Computed values

Q: What does r2SCAN give for Ru (P63/mmc) (in hydrostatic tension) (remark: past the first instability in r2SCAN)?
A: The distance between the Ru-Ru neighbours that the load stretches most (at 10% mean linear strain) is 2.996 Å, the distance between the Ru-Ru neighbours that the load stretches most (at 12% mean linear strain) is 3.058 Å, the distance between the Ru-Ru neighbours that the load stretches most (at 14% mean linear strain) is 3.125 Å, the distance between the Ru-Ru neighbours that the load stretches most (at 16% mean linear strain) is 3.190 Å and the distance between the Ru-Ru neighbours that the load stretches most (at 18% mean linear strain) is 3.262 Å.